HISS + transition-state theory with a kT/h prefactor gives regular Hf–O bond near the interface between amorphous In2O3 and amorphous HfO2 on top of it (2.0 Å into the amorphous HfO2 from interface 1, total charge 0, reaction: among the atoms of Hf-O + HF, a step that breaks In-O, In-O, In-O, In-O, In-O, Hf-O, Hf-O, Hf-F, Hf-O, Hf-O and Hf-F and forms In-O, In-O, In-O, In-O, Hf-O, Hf-O, Hf-F, Hf-F, Hf-O and Hf-O) (remark: one path at one site in one model; a more direct path may be much lower; may include a change elsewhere in the stack; not checked against measurements) a log10 of the forward rate per second (at 125 °C) of -5.8, a log10 of the forward rate per second (at 400 °C) of 2.1, a log10 of the reverse rate per second (at 125 °C) of 2.7 and a log10 of the reverse rate per second (at 400 °C) of 7.1.